* clean Si(001)-2×1, strained by +3.0% in its plane, reaction BH3(g) → BH2* + H* (dissociative adsorption) at the two atoms of one dimer (bare Si and bare Si), 2.51 nm² cell: r2SCAN+rVV10 (remark: this method missed its lab check on barriers) activation barrier (from the adsorbed state) 0.08 eV, transition-state energy (relative to the separated reactants) -2.19 eV, reverse barrier 0.03 eV